First-principles data

At the r²SCAN with HSE06 band edges level, the H_i defect in langasite-type Ca3Al3NbSi2O14 shows an unpaired-spin count for q = +1 of 0.00, an unpaired-spin count for q = 0 of 1 and an unpaired-spin count for q = -1 of 0.00. According to r²SCAN with HSE06 band edges, Cr vacancy in SrCrO4 in I41/a has an unpaired-spin count for q = +3 of 1, an unpaired-spin count for q = +2 of 0.00, an unpaired-spin count for q = +1 of 1, an unpaired-spin count for q = 0 of 0.00, an unpaired-spin count for q = -1 of 1 and an unpaired-spin count for q = -2 of 0.00.